Calculated properties

compound  symmetry  case  functional  remark  result
Co2NbScSb2  R3m  (11-20) slab, 6.3 Å thick  PBE  -  work function 4.03 eV
WMoO4  Cm  -  PBE+D3(BJ)  -  hole mass (harmonic mean over directions) 0.483 m_e; shear modulus (Hill average) 58.92 GPa; Young's modulus (Hill average) 148.9 GPa; Poisson's ratio (Hill average) 0.263
face-centered cubic Ru  -  (111) slab, 11.0 Å thick  PET-MAD-S 1.6 (machine-learned potential)  -  surface energy 2.33 J/m²
ordered Zr0.5Ti0.5Pb  Pmma  -  TPSS  doubtful  density of states within about 0.4 eV of the Fermi level 0.679 states/eV per atom
Ni7ZrHf3Ge6  R-3m  -  SevenNet-l3i5 (machine-learned potential)  -  energy of formation -0.66 eV per atom
CsHClF  Ima2  point defect Se_{Cl}, 1 out of 8  SevenNet-l3i5 (machine-learned potential)  -  substitution energy 2.70 eV
IrWO4  Cmmm  (100) slab, 6.5 Å thick  PBEsol  -  density of states within about 0.2 eV of the Fermi level 0.513 states/eV per atom
Si5Ge3  P-43m  Sb substituting for Si (next to 3 Ge and 1 Si), 5% Sb  PBEsol  -  lattice constant a 5.539 Å; mean distance from the doped site to its 4 nearest neighbours 2.615 Å; change in volume per atom 1.546 %
PtTe2  P-3m1  neutral H interstitial, 27-atom cell  LDA  -  density of states within about 0.4 eV of the Fermi level 0.380 states/eV per atom
Ga3PAs2  Imm2  (100) slab, 8.0 Å thick  PBE  -  mean distance to the nearest neighbour 2.399 Å; distance between the film's outermost nuclei 6.581 Å; shortest distance between two atoms 2.351 Å
InScYN3  I4mm  (110) slab, 9.5 Å thick  HSE06  -  ionization potential 4.30 eV
VHfS4  P2/m  -  LDA  -  density of states within about 0.2 eV of the Fermi level 0.590 states/eV per atom; spin polarisation near the Fermi level 51.31 %; largest spin moment on one atom 0.771 μB